Computed values

C2H9Cl2NNiO4 in P2_1, #4 by HSE06 -> calculated E_g 5.19 eV